{"formula": "MgHfNi2Bi2", "sg": "Fdd2", "case": "neutral Hf interstitial, 24-atom cell, from the pure elements", "xc": "r2SCAN+rVV10", "remark": "doubtful", "ΔEf [eV]": 3.23}